Relaxed structures from a DFT study of Os on Zn's site in ZnO (P63mc)

They can include metastable forms and reference structures, such as a clean host or a free molecule. Learned potentials proposed many of the starting structures, and made any amorphous part.

A periodic cell (O150OsZn149, charge +2), relaxed in HSEsol:
300
Lattice="16.0773 0 0 -8.0386 13.9233 0 0 0 15.5023" pbc="T T T"
Zn 3.229 1.867 0.025
Zn 9.63 1.867 0.025
Zn 1.623 4.649 0.025
Zn 4.827 4.644 -0.001
Zn 8.033 4.644 -0.001
Zn 11.237 4.649 0.025
Zn -1.609 4.663 0.042
Zn 6.43 7.421 -0.001
Zn 4.823 10.192 0.025
Zn 8.036 10.192 0.025
Zn -6.414 12.985 0.042
Zn 3.196 12.985 0.042
O -0.023 1.844 1.958
O 12.883 1.844 1.958
O 3.213 1.859 1.978
O 6.43 1.856 1.959
O 9.646 1.859 1.978
O -1.609 4.644 1.991
O 1.608 4.639 1.978
O 4.822 4.642 1.96
O 8.037 4.642 1.96
O 11.251 4.639 1.978
O -3.217 7.425 1.959
O -0.001 7.425 1.959
O 3.214 7.426 1.959
O 6.43 7.425 1.96
O 9.646 7.426 1.959
O -4.825 10.211 1.959
O -1.609 10.211 1.954
O 1.607 10.211 1.959
O 4.824 10.21 1.979
O 8.035 10.21 1.979
O -6.43 12.994 1.991
O -3.217 12.996 1.959
O -0.001 12.996 1.959
O 3.212 12.994 1.991
O 6.43 13.021 1.958
Zn 1.607 0.932 2.58
Zn 4.827 0.925 2.585
Zn 8.032 0.925 2.585
Zn 11.252 0.932 2.58
Zn 14.468 0.928 2.646
Zn 0.003 3.711 2.58
Zn 3.223 3.718 2.593
Zn 6.43 3.713 2.58
Zn 9.636 3.718 2.593
Zn 12.857 3.711 2.58
Zn -1.609 6.511 2.591
Zn 1.606 6.504 2.585
Zn 4.822 6.498 2.58
Zn 8.038 6.498 2.58
Zn 11.253 6.504 2.585
Zn -3.215 9.284 2.577
Zn -0.003 9.284 2.577
Zn 3.208 9.279 2.585
Zn 6.43 9.272 2.593
Zn 9.651 9.279 2.585
Zn -4.813 12.06 2.591
Zn -1.609 12.065 2.577
Zn 1.595 12.06 2.591
Zn 4.825 12.065 2.58
Zn 8.034 12.065 2.58
O 4.825 0.925 4.548
O 8.034 0.925 4.548
O 6.43 3.713 4.543
O 1.605 6.503 4.548
O 4.822 6.498 4.544
O 8.038 6.498 4.544
O 11.254 6.503 4.548
O -3.215 9.283 4.542
O -0.003 9.283 4.542
O 3.209 9.281 4.548
O 9.65 9.281 4.548
O -1.609 12.065 4.542
O 1.613 0.927 4.551
O 11.246 0.927 4.551
O 14.468 0.928 4.643
O 0.001 3.719 4.551
O 3.215 3.714 4.555
O 9.644 3.714 4.555
O 12.858 3.719 4.551
O -1.609 6.504 4.553
O 6.43 9.281 4.555
O -4.819 12.064 4.553
O 1.601 12.064 4.553
O 4.818 12.062 4.551
O 8.041 12.062 4.551
Zn 0.046 1.884 5.149
Zn 12.814 1.884 5.149
Zn 6.43 12.941 5.149
Zn 3.231 1.859 5.162
Zn 6.43 1.859 5.162
Zn 9.629 1.859 5.162
Zn 4.827 4.644 5.163
Zn 8.032 4.644 5.163
Zn -1.609 4.654 5.158
Zn 1.617 4.654 5.162
Zn 11.242 4.654 5.162
Zn -3.218 7.433 5.165
Zn 0 7.433 5.165
Zn 3.217 7.425 5.162
Zn 6.43 7.42 5.163
Zn 9.643 7.425 5.162
Zn -4.819 10.206 5.165
Zn -1.609 10.211 5.16
Zn 1.601 10.206 5.165
Zn 4.816 10.195 5.162
Zn 8.043 10.195 5.162
Zn -6.421 12.989 5.158
Zn -3.21 12.993 5.165
Zn -0.008 12.993 5.165
Zn 3.203 12.989 5.158
O 3.219 1.859 7.131
O 6.43 1.86 7.128
O 9.64 1.859 7.131
O -1.609 4.642 7.13
O 1.611 4.644 7.131
O 4.824 4.642 7.129
O 8.036 4.642 7.129
O 11.248 4.644 7.131
O -3.218 7.426 7.131
O 0 7.426 7.131
O 3.217 7.424 7.128
O 6.43 7.424 7.129
O 9.642 7.424 7.128
O -4.825 10.21 7.131
O -1.609 10.211 7.126
O 1.607 10.21 7.131
O 4.822 10.205 7.131
O 8.037 10.205 7.131
O -6.431 12.995 7.13
O -3.216 12.996 7.131
O -0.002 12.996 7.131
O 3.213 12.995 7.13
O 0.015 1.866 7.165
O 12.844 1.866 7.165
O 6.43 12.976 7.165
Zn 14.468 0.928 7.346
Zn 1.643 0.914 7.744
Zn 4.831 0.927 7.742
Zn 8.028 0.927 7.742
Zn 11.216 0.914 7.744
Zn 3.223 3.718 7.743
Zn 6.43 3.715 7.743
Zn 9.637 3.718 7.743
Zn 0.005 3.752 7.744
Zn 12.854 3.752 7.744
Zn -1.609 6.51 7.744
Zn 1.61 6.506 7.742
Zn 4.824 6.497 7.743
Zn 8.036 6.497 7.743
Zn 11.249 6.506 7.742
Zn -3.214 9.284 7.744
Zn -0.004 9.284 7.744
Zn 3.208 9.275 7.742
Zn 6.43 9.273 7.743
Zn 9.651 9.275 7.742
Zn 4.792 12.042 7.744
Zn 8.068 12.042 7.744
Zn -4.814 12.061 7.744
Zn -1.609 12.064 7.744
Zn 1.596 12.061 7.744
O 1.615 0.92 9.72
O 4.824 0.925 9.711
O 8.035 0.925 9.711
O 11.244 0.92 9.72
O -0.004 3.724 9.72
O 3.211 3.711 9.714
O 6.43 3.713 9.71
O 9.649 3.711 9.714
O 12.863 3.724 9.72
O -1.609 6.497 9.715
O 1.605 6.501 9.711
O 4.822 6.498 9.71
O 8.038 6.498 9.71
O 11.254 6.501 9.711
O -3.215 9.283 9.711
O -0.003 9.283 9.711
O 3.211 9.282 9.711
O 6.43 9.286 9.714
O 9.649 9.282 9.711
O -4.825 12.067 9.715
O -1.609 12.065 9.711
O 1.607 12.067 9.715
O 4.811 12.064 9.72
O 8.048 12.064 9.72
Zn 0.081 1.904 10.283
Zn 3.239 1.862 10.328
Zn 6.43 1.86 10.323
Zn 9.62 1.862 10.328
Zn 12.779 1.904 10.283
Zn 4.826 4.644 10.325
Zn 8.033 4.644 10.325
Zn -1.609 4.661 10.34
Zn 1.624 4.66 10.328
Zn 11.235 4.66 10.328
Zn -3.218 7.433 10.326
Zn 0 7.433 10.326
Zn 3.217 7.424 10.323
Zn 6.43 7.421 10.325
Zn 9.643 7.424 10.323
Zn -4.819 10.206 10.326
Zn -1.609 10.211 10.327
Zn 1.601 10.206 10.326
Zn 4.814 10.186 10.328
Zn 8.045 10.186 10.328
Zn 6.43 12.901 10.283
Zn -6.415 12.985 10.34
Zn -3.21 12.993 10.326
Zn -0.007 12.993 10.326
Zn 3.197 12.985 10.34
O 14.468 0.928 10.484
O 3.209 1.86 12.296
O 6.43 1.862 12.29
O 9.651 1.86 12.296
O -1.609 4.625 12.31
O 1.607 4.634 12.296
O 4.821 4.641 12.29
O 8.038 4.641 12.29
O 11.252 4.634 12.296
O -3.22 7.42 12.293
O 0.002 7.42 12.293
O 3.219 7.423 12.29
O 6.43 7.427 12.29
O 9.64 7.423 12.29
O -4.831 10.211 12.293
O -1.609 10.211 12.293
O 1.613 10.211 12.293
O 4.828 10.214 12.296
O 8.031 10.214 12.296
O -6.446 13.003 12.31
O -3.22 13.001 12.293
O 0.002 13.001 12.293
O 3.228 13.003 12.31
O 0.01 1.863 12.38
O 12.849 1.863 12.38
O 6.43 12.982 12.381
Os 14.468 0.928 12.589
Zn 4.837 0.931 12.917
Zn 8.022 0.931 12.917
Zn 3.229 3.721 12.925
Zn 6.43 3.718 12.914
Zn 9.631 3.721 12.925
Zn -1.609 6.521 12.918
Zn 1.616 6.509 12.917
Zn 4.826 6.495 12.914
Zn 8.033 6.495 12.914
Zn 11.243 6.509 12.917
Zn -3.216 9.283 12.911
Zn -0.002 9.283 12.911
Zn 3.209 9.268 12.917
Zn 6.43 9.266 12.925
Zn 9.651 9.268 12.917
Zn -4.804 12.055 12.918
Zn -1.609 12.067 12.911
Zn 1.586 12.055 12.918
Zn 1.71 0.888 12.996
Zn 11.149 0.888 12.996
Zn 0.016 3.823 12.996
Zn 12.844 3.823 12.996
Zn 4.735 11.997 12.997
Zn 8.124 11.997 12.997
O 14.468 0.928 14.691
O 1.605 0.924 14.922
O 4.817 0.93 14.878
O 8.042 0.93 14.878
O 11.254 0.924 14.922
O -0.006 3.714 14.922
O 3.212 3.711 14.883
O 6.43 3.712 14.876
O 9.648 3.711 14.883
O 12.865 3.714 14.922
O -1.609 6.494 14.877
O 1.606 6.492 14.878
O 4.821 6.498 14.876
O 8.038 6.498 14.876
O 11.254 6.492 14.878
O -3.218 9.282 14.873
O 0 9.282 14.873
O 3.218 9.286 14.878
O 6.43 9.285 14.883
O 9.641 9.286 14.878
O -4.828 12.069 14.877
O -1.609 12.069 14.873
O 1.61 12.069 14.877
O 4.819 12.07 14.922
O 8.04 12.07 14.922
Zn -0.023 1.844 15.493
Zn 12.883 1.844 15.493
Zn 6.43 1.857 15.501
Zn -3.218 7.43 15.5
Zn 0 7.43 15.5
Zn 3.215 7.425 15.501
Zn 9.644 7.425 15.501
Zn -4.822 10.207 15.5
Zn -1.609 10.211 15.494
Zn 1.604 10.207 15.5
Zn -3.212 12.995 15.5
Zn -0.005 12.995 15.5
Zn 6.43 13.021 15.493

A periodic cell (O150OsZn149, charge +1, net moment 3 μB), relaxed in HSEsol:
300
Lattice="16.0773 0 0 -8.0386 13.9233 0 0 0 15.5023" pbc="T T T"
Zn 3.233 1.87 0.009
Zn 9.656 1.856 -0.001
Zn 11.259 4.632 -0.001
Zn -1.619 4.672 0.033
Zn 1.631 4.662 0.029
Zn -3.227 7.438 0.002
Zn -0.006 7.438 0.006
Zn 3.217 7.424 0.008
Zn -4.833 10.215 -0.001
Zn 1.594 10.209 0.006
Zn 4.816 10.18 0.029
Zn 8.035 10.188 0.009
Zn -6.433 12.996 0.009
Zn -3.224 13.001 -0.001
Zn -0.016 12.999 0.002
Zn 3.183 12.989 0.033
O 12.902 1.833 1.902
O -0.011 1.85 1.948
O 6.431 13.007 1.948
O 3.219 1.862 1.971
O 6.436 1.857 1.962
O 9.655 1.856 1.963
O -1.607 4.649 1.989
O 1.617 4.646 1.986
O 4.829 4.641 1.962
O 8.044 4.638 1.959
O 11.259 4.633 1.963
O -3.219 7.43 1.965
O -0.002 7.43 1.969
O 3.217 7.425 1.969
O 6.433 7.42 1.962
O 9.649 7.421 1.962
O -4.829 10.213 1.963
O -1.614 10.214 1.962
O 1.603 10.21 1.969
O 4.824 10.2 1.986
O 8.036 10.204 1.971
O -6.435 12.997 1.971
O -3.221 12.998 1.963
O -0.006 12.996 1.965
O 3.208 12.99 1.989
Zn 11.274 0.937 2.549
Zn 12.864 3.691 2.549
Zn 1.613 0.932 2.569
Zn 4.831 0.929 2.582
Zn 8.045 0.929 2.579
Zn 14.477 0.923 2.613
Zn 0.004 3.715 2.57
Zn 3.228 3.717 2.591
Zn 6.437 3.713 2.579
Zn 9.647 3.712 2.58
Zn -1.612 6.511 2.591
Zn 1.605 6.508 2.59
Zn 4.826 6.496 2.583
Zn 8.041 6.492 2.579
Zn 11.256 6.491 2.579
Zn -3.221 9.286 2.581
Zn -0.009 9.287 2.584
Zn 3.205 9.279 2.59
Zn 6.433 9.268 2.591
Zn 9.649 9.275 2.582
Zn -4.823 12.066 2.583
Zn -1.614 12.069 2.581
Zn 1.594 12.064 2.591
Zn 4.823 12.062 2.57
Zn 8.038 12.06 2.569
O 1.618 0.928 4.543
O 4.83 0.928 4.547
O 8.042 0.927 4.545
O 11.258 0.928 4.525
O 0.004 3.719 4.544
O 6.435 3.713 4.545
O 9.651 3.71 4.546
O 12.864 3.709 4.525
O 4.825 6.496 4.548
O 8.04 6.493 4.545
O 11.257 6.494 4.545
O -3.219 9.285 4.546
O -0.006 9.285 4.548
O 9.65 9.276 4.547
O -4.824 12.067 4.548
O -1.612 12.068 4.546
O 4.82 12.06 4.544
O 8.044 12.058 4.543
O 14.478 0.923 4.609
O 3.221 3.714 4.554
O -1.61 6.504 4.553
O 1.605 6.505 4.553
O 3.207 9.28 4.553
O 6.432 9.277 4.554
O 1.601 12.066 4.553
Zn 0.043 1.88 5.139
Zn 12.83 1.875 5.136
Zn -1.612 4.648 5.148
Zn 6.432 12.946 5.139
Zn 3.207 12.995 5.148
Zn 3.231 1.859 5.162
Zn 6.437 1.858 5.161
Zn 9.646 1.854 5.156
Zn 4.832 4.642 5.167
Zn 8.043 4.638 5.163
Zn 11.256 4.642 5.156
Zn 1.618 4.652 5.158
Zn -3.22 7.431 5.165
Zn -0.003 7.433 5.167
Zn 3.219 7.424 5.166
Zn 6.434 7.417 5.167
Zn 9.648 7.419 5.161
Zn -4.824 10.209 5.164
Zn -1.613 10.213 5.164
Zn 1.6 10.209 5.167
Zn 4.818 10.195 5.158
Zn 8.044 10.195 5.162
Zn -6.426 12.992 5.158
Zn -3.215 12.996 5.164
Zn -0.007 12.996 5.165
O 3.222 1.862 7.129
O 6.438 1.859 7.127
O 9.658 1.853 7.125
O 12.861 1.857 7.141
O -1.612 4.641 7.118
O 1.616 4.647 7.125
O 4.829 4.64 7.132
O 8.046 4.636 7.129
O 11.263 4.633 7.125
O -3.22 7.428 7.129
O -0.003 7.429 7.132
O 3.219 7.423 7.13
O 6.434 7.42 7.132
O 9.648 7.418 7.127
O -4.83 10.213 7.13
O -1.614 10.214 7.129
O 1.603 10.211 7.132
O 4.822 10.2 7.125
O 8.037 10.201 7.129
O -6.439 12.999 7.129
O -3.222 12.999 7.13
O -0.005 12.998 7.129
O 3.213 12.998 7.118
O 0.019 1.868 7.152
O 6.43 12.973 7.152
Zn 14.481 0.921 7.377
Zn 4.835 0.931 7.745
Zn 8.043 0.93 7.744
Zn 3.223 3.72 7.749
Zn 6.437 3.713 7.748
Zn 9.651 3.71 7.746
Zn 0.004 3.755 7.737
Zn -1.612 6.506 7.743
Zn 1.608 6.508 7.743
Zn 4.826 6.496 7.749
Zn 8.041 6.491 7.748
Zn 11.254 6.493 7.744
Zn -3.22 9.285 7.745
Zn -0.008 9.287 7.748
Zn 3.206 9.277 7.743
Zn 6.428 9.272 7.749
Zn 9.649 9.27 7.745
Zn 4.789 12.042 7.737
Zn -4.821 12.065 7.746
Zn -1.613 12.069 7.745
Zn 1.598 12.067 7.743
Zn 1.642 0.921 7.75
Zn 11.241 0.917 7.759
Zn 12.865 3.729 7.759
Zn 8.062 12.04 7.75
O 1.629 0.934 9.719
O 4.834 0.932 9.71
O 8.053 0.93 9.709
O 11.287 0.92 9.72
O 3.212 3.719 9.717
O 6.437 3.713 9.712
O 9.662 3.704 9.712
O 12.885 3.688 9.72
O 0.003 3.752 9.702
O -1.615 6.504 9.709
O 1.6 6.514 9.707
O 4.822 6.498 9.713
O 8.041 6.492 9.712
O 11.259 6.484 9.709
O -3.226 9.289 9.71
O -0.014 9.29 9.713
O 3.197 9.28 9.707
O 6.423 9.281 9.717
O 9.648 9.271 9.71
O 4.791 12.044 9.702
O 8.044 12.045 9.719
O -4.838 12.075 9.712
O -1.62 12.072 9.71
O 1.598 12.069 9.709
Zn 0.119 1.948 10.321
Zn 3.25 1.869 10.34
Zn 6.445 1.858 10.33
Zn 9.657 1.85 10.337
Zn 4.832 4.643 10.332
Zn 8.05 4.634 10.329
Zn 11.265 4.634 10.337
Zn -1.611 4.663 10.348
Zn 1.625 4.675 10.339
Zn -3.224 7.435 10.327
Zn -0.009 7.437 10.33
Zn 3.215 7.426 10.327
Zn 6.434 7.417 10.332
Zn 9.652 7.412 10.33
Zn -4.831 10.215 10.329
Zn -1.62 10.217 10.33
Zn 1.594 10.212 10.33
Zn 4.802 10.178 10.339
Zn 8.045 10.174 10.34
Zn 6.411 12.846 10.321
Zn -6.436 12.998 10.341
Zn -3.224 12.999 10.329
Zn -0.013 12.997 10.327
Zn 3.194 12.987 10.348
Zn 12.837 1.871 10.402
O 14.571 0.869 10.488
O 3.203 1.867 12.302
O 6.424 1.86 12.294
O 9.638 1.852 12.298
O 4.825 4.641 12.296
O 8.043 4.638 12.293
O -1.633 4.695 12.308
O 1.629 4.694 12.3
O 11.254 4.65 12.298
O -0.01 7.441 12.297
O 3.22 7.423 12.29
O 6.432 7.424 12.296
O 9.639 7.43 12.294
O -3.24 7.452 12.291
O -4.848 10.226 12.294
O -1.629 10.222 12.295
O 1.589 10.211 12.297
O 4.788 10.165 12.3
O 8.023 10.215 12.302
O -6.459 13.011 12.303
O -3.241 13.008 12.294
O -0.035 13.003 12.291
O 3.156 12.989 12.308
O 12.812 1.885 12.368
O 0.07 2.097 12.372
O 6.258 12.814 12.372
Os 14.719 0.784 12.595
Zn 4.821 0.938 12.919
Zn 8.028 0.933 12.918
Zn 11.229 0.916 12.946
Zn 3.214 3.728 12.922
Zn 6.435 3.716 12.914
Zn 9.65 3.71 12.912
Zn 12.86 3.74 12.946
Zn 1.608 6.544 12.928
Zn 4.825 6.496 12.915
Zn 8.038 6.493 12.914
Zn 11.244 6.504 12.918
Zn -1.635 6.554 12.925
Zn -3.239 9.303 12.916
Zn -0.025 9.297 12.918
Zn 3.176 9.258 12.928
Zn 6.417 9.275 12.922
Zn 9.636 9.279 12.919
Zn -4.837 12.075 12.918
Zn -1.638 12.076 12.916
Zn 1.545 12.062 12.925
Zn 1.624 0.933 12.952
Zn -0.001 3.927 13.009
Zn 4.636 11.96 13.009
Zn 8.042 12.05 12.952
O 14.557 0.877 14.67
O 1.623 0.934 14.901
O 4.827 0.934 14.882
O 8.047 0.93 14.882
O 11.271 0.913 14.906
O 0 3.744 14.944
O 3.216 3.722 14.886
O 6.435 3.713 14.878
O 9.655 3.708 14.877
O 12.883 3.706 14.906
O -1.614 6.513 14.887
O 1.602 6.509 14.89
O 4.82 6.499 14.88
O 8.04 6.493 14.878
O 11.257 6.489 14.882
O -3.227 9.29 14.879
O -0.012 9.289 14.881
O 3.203 9.281 14.89
O 6.423 9.277 14.885
O 9.643 9.276 14.882
O -4.832 12.072 14.88
O -1.62 12.073 14.879
O 1.591 12.064 14.887
O 4.796 12.05 14.944
O 8.041 12.05 14.901
Zn 12.928 1.818 15.407
Zn 0.011 1.864 15.479
Zn 6.439 1.859 15.5
Zn 4.833 4.644 15.499
Zn 8.046 4.636 15.496
Zn 6.433 7.416 15.499
Zn 9.648 7.417 15.5
Zn -1.62 10.217 15.501
Zn 6.43 12.982 15.479
